First-principles data

CuHgO2 (P3m1, trigonal)
functional: MACE-MPA-0 (machine-learned potential)
softest optical mode frequency at q = 0 (negative if unstable): 12.45 cm⁻¹

AgCuAl2 (P-6m2, hexagonal), -1.5% biaxial strain in the (0001) plane, other dimensions held
functional: GGA-PBEsol
softest optical mode frequency at q = 0 (negative if unstable): 75.70 cm⁻¹

YAlO3 (R32, rhombohedral)
functional: r²SCAN
softest optical mode frequency at q = 0 (negative if unstable): 124.5 cm⁻¹

WMoSe4 (P-6m2, hexagonal)
functional: GFN1-xTB (tight binding)
softest optical mode frequency at q = 0 (negative if unstable): 20.27 cm⁻¹

In4AlBN6 (P3m1, trigonal)
functional: PET-MAD-S 1.6 (machine-learned potential)
softest optical mode frequency at q = 0 (negative if unstable): -238.2 cm⁻¹

Ge2HfTiO6 (Pmm2, orthorhombic)
functional: GGA-PBE
softest optical mode frequency at q = 0 (negative if unstable): -166.4 cm⁻¹
⟨ε_∞⟩: 5.838

Hg2SSe (P3m1, trigonal)
functional: PET-MAD-S 1.6 (machine-learned potential)
softest optical mode frequency at q = 0 (negative if unstable): 19.43 cm⁻¹

CaB6 (Pm-3m)
functional: MACE-MPA-0 (machine-learned potential)
softest optical mode frequency at q = 0 (negative if unstable): 90.04 cm⁻¹

LaHg2 (P6/mmm, hexagonal)
functional: CHGNet 0.3.0 (machine-learned potential)
softest optical mode frequency at q = 0 (negative if unstable): 13.91 cm⁻¹

Ga4P2AsSb (Cm, monoclinic)
functional: GFN1-xTB (tight binding)
softest optical mode frequency at q = 0 (negative if unstable): 35.41 cm⁻¹

LaYOsMg (F-43m, cubic)
functional: GGA-PBE
remark: doubtful
softest optical mode frequency at q = 0 (negative if unstable): 49.39 cm⁻¹

In2PAs (P-4m2, tetragonal), +2.25% biaxial strain in the (001) plane
functional: DFT-LDA
softest optical mode frequency at q = 0 (negative if unstable): 58.51 cm⁻¹

TiAl (P-6m2, hexagonal), -3% biaxial strain in the (0001) plane, other dimensions held
functional: GGA-PBEsol
softest optical mode frequency at q = 0 (negative if unstable): 186.1 cm⁻¹

WMoO4 (Cm), at 1.5 GPa
functional: PBE+D3(BJ)
softest optical mode frequency at q = 0 (negative if unstable): 191.3 cm⁻¹
⟨ε_∞⟩: 9.562
long-wavelength index of refraction (isotropic average): 3.092

CoPt3GeSi3 (Pm, monoclinic)
functional: PET-OMat-S (machine-learned potential)
softest optical mode frequency at q = 0 (negative if unstable): 44.96 cm⁻¹

AgCrS2 (R3m, rhombohedral), -2% biaxial strain in the (0001) plane
functional: PET-OMat-S (machine-learned potential)
softest optical mode frequency at q = 0 (negative if unstable): 26.60 cm⁻¹

Cs2TlPb3I9 (P-3m1, trigonal)
functional: PET-OMAD-S (machine-learned potential)
softest optical mode frequency at q = 0 (negative if unstable): -36.82 cm⁻¹

rocksalt InN, +0.8% biaxial strain in the (001) plane
functional: MACE-MPA-0 (machine-learned potential)
softest optical mode frequency at q = 0 (negative if unstable): 174.4 cm⁻¹

C15 ZrV2, +1.2% biaxial strain in the (001) plane
functional: r²SCAN
softest optical mode frequency at q = 0 (negative if unstable): -44.50 cm⁻¹

AuAgI2 (R3m, rhombohedral)
functional: PET-OMat-S (machine-learned potential)
softest optical mode frequency at q = 0 (negative if unstable): 14.40 cm⁻¹

BaSr2Nb3O9 (P-3m1, trigonal)
functional: AM05
softest optical mode frequency at q = 0 (negative if unstable): 92.70 cm⁻¹

tetragonal SrHfO3 (I4/mcm)
functional: MACE-MPA-0 (machine-learned potential)
softest optical mode frequency at q = 0 (negative if unstable): -78.78 cm⁻¹

FeAsI (Pmn21)
functional: GGA-PBEsol
softest optical mode frequency at q = 0 (negative if unstable): 115.5 cm⁻¹

L21 NbFe2Al
functional: PET-OMat-S (machine-learned potential)
softest optical mode frequency at q = 0 (negative if unstable): 227.4 cm⁻¹